Calculations on K4ZnP2 in R-3m, rhombohedral with Boltzmann equation in r2SCAN+rVV10 yield a mean lattice thermal conductivity in r2SCAN with dispersion forces at 300 K of 1.60 W/(m K). With Boltzmann equation in r2SCAN+rVV10, we obtain for Na4BeP2 in R-3m a mean lattice thermal conductivity in r2SCAN with dispersion forces at 300 K of 2.88 W/(m K).